First-principles data

## Cr1 Rh8, (100)-oriented slab, parent-cubic {110} orientation, thickness of about 8 Å, with replacement of the outermost rhodium by iridium
PBEsol results
work function: 5.02 eV